Sr₂PtCuAs₂ (P6̄m2, no. 187) / GGA-PBEsol / softest optical mode frequency at q = 0 (negative if unstable) 53.51 1/cm / phonon-limited resistivity along the c axis at 300 K 1271 μΩ·cm / electron-phonon coupling strength λ 0.559
NaCuGa2O4 (P-6m2) / r²SCAN / softest optical mode frequency at q = 0 (negative if unstable) -144.4 1/cm
Ti3Mo2Pt (P4/mmm), at 6 GPa / HISS / softest optical mode frequency at q = 0 (negative if unstable) 49.44 1/cm
Mg₃ZnTe₄ (P4̄3m, no. 215), +4.5% biaxial strain in the (111) plane / GGA-PBEsol / softest optical mode frequency at q = 0 (negative if unstable) 55.87 1/cm / relative permittivity εr (electronic contribution, averaged over directions) 6.459 / directionally averaged long-wavelength refractive index 2.542
Hf₂MoIn (P4/mmm, no. 123), at 4 GPa / GGA-PBEsol / softest optical mode frequency at q = 0 (negative if unstable) 97.61 1/cm
MgMnC2O6 (R-3) / PET-OMat-S (machine-learned potential) / softest optical mode frequency at q = 0 (negative if unstable) 171.0 1/cm
Cs₂PbCl₄Br₂ (I4/mmm, no. 139), on the lattice of Cs2GeCl4Br2 / DFT-LDA / softest optical mode frequency at q = 0 (negative if unstable) 44.81 1/cm
NaPbIrH₆ (P3m1, no. 156) / GGA-PBEsol / softest optical mode frequency at q = 0 (negative if unstable) 62.82 1/cm / relative permittivity εr (electronic contribution, averaged over directions) 6.539 / directionally averaged long-wavelength refractive index 2.557 / birefringence (ne − no) -0.294
MoSi2-type Ti2Pd (I4/mmm), -0.75% uniaxial strain along [100] / DFT-LDA / softest optical mode frequency at q = 0 (negative if unstable) 160.3 1/cm
ScAgZn₂ (Fm3̄m, no. 225) / r²SCAN / softest optical mode frequency at q = 0 (negative if unstable) 130.2 1/cm
In4BAs2PSb2 (Cm), -2.4% biaxial strain in the (001) plane, other dimensions held / GGA-PBEsol / softest optical mode frequency at q = 0 (negative if unstable) 14.81 1/cm
Ga₂NAs (P3m1, no. 156) / GGA-PBEsol / softest optical mode frequency at q = 0 (negative if unstable) 46.03 1/cm
Ga3Al3B2As8 (R3m) / PET-MAD-S 1.6 (machine-learned potential) / softest optical mode frequency at q = 0 (negative if unstable) 36.18 1/cm / lattice thermal conductivity at 300 K, averaged over x, y and z 23.59 W/(m K) / lattice contribution to the thermal conductivity normal to the c axis at 300 K 27.89 W/(m K) / c-axis κ_lat at 300 K 14.99 W/(m K) / average κL at 300 K (isotopically pure) 23.89 W/(m K)
Au₃Ag₄ (Immm, no. 71) / MACE-MPA-0 (machine-learned potential) / softest optical mode frequency at q = 0 (negative if unstable) 33.78 1/cm
Sr₂Pd (I4/mmm, no. 139) / SevenNet-l3i5 (machine-learned potential) / softest optical mode frequency at q = 0 (negative if unstable) 46.28 1/cm
AuAg₂ (C2/m, no. 12), -1.5% biaxial strain in the (001) plane / CHGNet 0.3.0 (machine-learned potential) / softest optical mode frequency at q = 0 (negative if unstable) 41.51 1/cm